{"compound": "K3Sr2TaO6", "space_group": "C2/m, monoclinic", "method": "r2SCAN shifted to the HSE06 gap", "n (λ = 589 nm, E nearly ⊥ ab)": 1.82, "refractive index n at 3° from [100] (λ = 589 nm)": 1.85, "refractive index at 589 nm for light polarized along b": 1.85}
{"compound": "Ca2VN3", "space_group": "Cmce", "method": "r2SCAN", "principal component of the electric field gradient at the vanadium site [×10²¹ V/m²]": 4.17, "EFG asymmetry parameter η at the V site": 0.53, "V NQCC (absolute value) [MHz]": 5.24, "frequency of the uppermost V NQR line [MHz]": 1.09}
{"compound": "Ni3Cu2Zn4", "space_group": "C2/m", "method": "r2SCAN", "modulus of elasticity in shear [GPa]": 51.3, "Young's modulus E [GPa]": 139, "Poisson's ratio ν": 0.35, "density [g/cm^3]": 8.84, "incompressibility K [GPa]": 159, "universal elastic anisotropy (AU)": 4.8}
{"compound": "La2AuO2", "space_group": "I4/mmm", "method": "r2SCAN", "remark": "metallic, and in good metals electrons carry most of the heat", "κel at room temperature from the Wiedemann–Franz relation [W m⁻¹ K⁻¹]": 27, "ratio of bulk to shear moduli (K/G)": 3.26, "vl [km s⁻¹]": 3.53, "transverse sound velocity [km s⁻¹]": 1.65, "average sound speed v_avg [km s⁻¹]": 1.85, "Debye temperature θD [K]": 199, "theoretical minimum κL [W m⁻¹ K⁻¹]": 0.49}
{"compound": "NdCuGe2", "space_group": "Cmcm, orthorhombic", "method": "r2SCAN", "elastic constant C11 [GPa]": 132, "elastic constant C12 [GPa]": 61.3, "elastic constant C13 [GPa]": 64.2, "elastic constant C22 [GPa]": 178, "elastic constant C23 [GPa]": 80.6, "elastic constant C33 [GPa]": 133}
{"compound": "La4RhPt", "space_group": "C2/c, monoclinic", "method": "r2SCAN", "atomic volume [Å3/atom]": 31.7}
{"compound": "KCd2SbBr8", "space_group": "P2/m, monoclinic", "method": "r2SCAN+rVV10", "electron occupation of the 5p subshell per antimony atom": 2.1, "electron occupation of the 4p subshell per bromine atom": 5.5, "centre of gravity of the occupied Br 4p states with respect to the top of the valence band [eV]": -1.73}
{"compound": "LiAg3Cl6", "space_group": "Cmmm, orthorhombic", "method": "r2SCAN", "solar absorptivity of the opaque material [%]": 73, "T_lum (film thickness 10 nm) [%]": 83, "spectral width of the hyperbolic regime [eV]": 0.60, "⟨ε2^inter⟩ (800–2500 nm)": 11}